Calculated properties

AM05 run on Pd₃IrGe₄ (C2/m) finished: density of states within about 0.2 eV of the Fermi level = 0.321 states/eV per atom
BEEF-vdW run on Mg₂Ni₂Al (Immm), +6.75% shear strain between [001] and [100] finished: density of states within about 0.2 eV of the Fermi level = 0.447 states/eV per atom, energy relative to the unstrained cell = 9.026 meV/atom, shear stress = 2.787 GPa